[r2SCAN] indium gallium aluminum phosphide In4Ga3AlP8 in P-4m2, no. 115: me* = 0.13 m₀
[r2SCAN+SOC] AgCuCdSiTe4 in I-4, no. 82: me* = 0.07 m₀